According to HISS, ordered MgS₀.₂₅Se₀.₇₅ (Pmn2₁) has a theoretical largest eigenvalue gap in the neighborhood of the Fermi level of 4.293 eV and a theoretical HOMO-LUMO gap of 4.293 eV.